Simulation summary

According to r2SCAN+rVV10, CsYZnTe<sub>2</sub>Se in Cmcm has an effective hole mass parallel to a of 0.19 m₀, a hole effective mass along the b axis of 2.2 m₀ and a hole effective mass along the c axis of 5.0 m₀.